{"formula": "Y7CoSe5", "sg": "Cmc21", "xc": "r2SCAN", "electric field gradient V_zz at Co [×10²¹ V/m²]": -4.70, "cobalt electric field gradient (EFG) asymmetry parameter": 0.89, "magnitude of C_Q(Co) [MHz]": 47.7, "highest NQR transition frequency for Co [MHz]": 9.36}
{"formula": "PbZrV2O8", "sg": "P-3m1", "xc": "r2SCAN", "electric field gradient V_zz at Pb [×10²¹ V/m²]": -27.0, "lead electric field gradient (EFG) asymmetry parameter": 0.00, "electric field gradient V_zz at Zr [×10²¹ V/m²]": -7.40, "zirconium electric field gradient (EFG) asymmetry parameter": 0.00, "magnitude of C_Q(Zr) [MHz]": 31.5, "highest NQR transition frequency for Zr [MHz]": 9.44}
{"formula": "Ag1 Cl3 Cs1 Tl1", "sg": "No. 11", "xc": "r2SCAN+rVV10", "electric field gradient V_zz at Ag [×10²¹ V/m²]": 7.40, "silver electric field gradient (EFG) asymmetry parameter": 0.63}
{"formula": "YMgO(BO3)", "sg": "Pnma", "xc": "r2SCAN", "electric field gradient V_zz at B [×10²¹ V/m²]": 2.78, "boron electric field gradient (EFG) asymmetry parameter": 0.09, "magnitude of C_Q(B) [MHz]": 2.73, "highest NQR transition frequency for B [MHz]": 1.37}
{"formula": "Ag1 Pd3 Zr8", "sg": "No. 123", "xc": "r2SCAN", "electric field gradient V_zz at Ag [×10²¹ V/m²]": -6.56, "silver electric field gradient (EFG) asymmetry parameter": 0.00}
{"formula": "IrAsSe", "sg": "Pbca", "xc": "r2SCAN", "electric field gradient V_zz at As [×10²¹ V/m²]": 24.6, "arsenic electric field gradient (EFG) asymmetry parameter": 0.07, "magnitude of C_Q(As) [MHz]": 185, "highest NQR transition frequency for As [MHz]": 92.6, "electric field gradient V_zz at Se [×10²¹ V/m²]": 10.5, "selenium electric field gradient (EFG) asymmetry parameter": 0.33}
{"formula": "Ge1 Rh2 Zn2", "sg": "No. 127", "xc": "r2SCAN", "electric field gradient V_zz at Rh [×10²¹ V/m²]": 5.26, "rhodium electric field gradient (EFG) asymmetry parameter": 0.44, "electric field gradient V_zz at Zn [×10²¹ V/m²]": 4.60, "zinc electric field gradient (EFG) asymmetry parameter": 0.96, "magnitude of C_Q(Zn) [MHz]": 13.6, "highest NQR transition frequency for Zn [MHz]": 3.61}
{"formula": "Gd4GaSbS9", "sg": "Aea2", "xc": "r2SCAN", "electric field gradient V_zz at Ga [×10²¹ V/m²]": -1.91, "gallium electric field gradient (EFG) asymmetry parameter": 0.68, "magnitude of C_Q(Ga) [MHz]": 7.92, "highest NQR transition frequency for Ga [MHz]": 4.26, "electric field gradient V_zz at Sb [×10²¹ V/m²]": -25.6, "antimony electric field gradient (EFG) asymmetry parameter": 0.67}
{"formula": "Ni8 Rh1 S8", "sg": "No. 225", "xc": "r2SCAN", "electric field gradient V_zz at Ni [×10²¹ V/m²]": -4.42, "nickel electric field gradient (EFG) asymmetry parameter": 0.00, "magnitude of C_Q(Ni) [MHz]": 17.3, "highest NQR transition frequency for Ni [MHz]": 8.66, "electric field gradient V_zz at Rh [×10²¹ V/m²]": 0.00}
{"formula": "Cu2C2N3H2Cl2", "sg": "No. 74", "xc": "r2SCAN", "electric field gradient V_zz at C [×10²¹ V/m²]": -2.15, "carbon electric field gradient (EFG) asymmetry parameter": 0.40, "electric field gradient V_zz at H [×10²¹ V/m²]": 2.92, "hydrogen electric field gradient (EFG) asymmetry parameter": 0.09, "magnitude of C_Q(H) [MHz]": 0.202, "highest NQR transition frequency for H [MHz]": 0.156}
{"formula": "EuMn2GeN", "sg": "Cmcm", "xc": "r2SCAN", "electric field gradient V_zz at N [×10²¹ V/m²]": -1.40, "nitrogen electric field gradient (EFG) asymmetry parameter": 0.02, "magnitude of C_Q(N) [MHz]": 0.691, "highest NQR transition frequency for N [MHz]": 0.522}
{"formula": "Cr1 F6 K1", "sg": "No. 148", "xc": "r2SCAN+U", "electric field gradient V_zz at K [×10²¹ V/m²]": 0.78, "potassium electric field gradient (EFG) asymmetry parameter": 0.00, "magnitude of C_Q(K) [MHz]": 1.13, "highest NQR transition frequency for K [MHz]": 0.565, "electric field gradient V_zz at Cr [×10²¹ V/m²]": -12.5, "chromium electric field gradient (EFG) asymmetry parameter": 0.00}